First-principles data

Compound	Functional	Remark	Result
gas-phase reaction CH2CHCHCHCCH → CH2CHCCCCH + H2	ωB97M(2)//PBE0-D3(BJ)	not checked against measurements	ΔrH(298 K) 174.0 kJ mol⁻¹
gas-phase reaction Ir(C5Me5)(C2H4)2 + NH3 → Ir(NH2)(C2H4)2 + C5Me5H	r2SCAN-D4//PBE0-D3(BJ)	not checked against measurements	ΔH_rxn at 298 K 216.9 kJ mol⁻¹
the gas-phase reaction Ti(CH3)Cl3 → Ti(CH3)Cl2 + Cl	rev-vdW-DF2//PBE0-D3(BJ)	not checked against measurements	ΔrH(298 K) 446.6 kJ mol⁻¹
bimolecular gas-phase addition step H2 + CrO2Cl2 → Cr(OH)2Cl2	PBE0-D3(BJ)//ωB97X-D3(BJ)	not checked against measurements	ΔrH(298 K) -257.5 kJ mol⁻¹
gas-phase reaction Al(CH3CH(CH2)CH3)2(CH2CHCH2) → AlH(CH3CH(CH2)CH3)(CH2CHCH2) + CH3C(CH2)CH3	PBE0-D3(BJ)	the same calculation in ωB97M-V missed its lab check	ΔrH(298 K) 109.5 kJ mol⁻¹; entropy change on reaction at a temperature of 298 K and a pressure of 1 bar 180 J/(mol K)
metathesis reaction TiBr4 + SiCl4 → TiBr3Cl + SiBrCl3 in the gas phase	ωB97M-V//ωB97X-D3(BJ)	not checked against measurements	ΔrH(298 K) 6.5 kJ mol⁻¹; reaction Gibbs energy ΔrG at 100 °C and 1 bar -3.5 kJ mol⁻¹; reaction Gibbs energy ΔrG at 200 °C and 1 bar -6.3 kJ mol⁻¹; reaction Gibbs energy ΔrG at 300 °C and 1 bar -9.2 kJ mol⁻¹; reaction Gibbs energy ΔrG at 400 °C and 1 bar -12.1 kJ mol⁻¹
gas-phase reaction AsH2(NEt2) → AsH3 + EtN=CHMe	CCSD(T)//PBE0-D3(BJ)	not checked against measurements	ΔH_rxn at 298 K 36.2 kJ mol⁻¹
the gas-phase reaction La(OiPr)3 + H2O → La(OH)(OiPr)2 + iPrOH	PBE0-D3(BJ)	not checked against measurements	ΔH_rxn at 298 K 10.8 kJ mol⁻¹; reaction entropy at a temperature of 298 K and a pressure of 1 bar 34 J/(mol K)